Within LDA on PBEsol geometries, O atoms dispersed at random in the lattice interstices of Al3Ni2 (P-3m1, No. 164) (6.0 per 100 lattice sites, begun near sites of Ni, with those atoms pushed between the sites instead) (remark: not fully relaxed) is found to have a change in energy per interstitial (if begun instead on the site that a learned potential chose) of 0.90 eV and a change in energy per interstitial (if begun instead on the site that a DFT search chose) of 0.66 eV.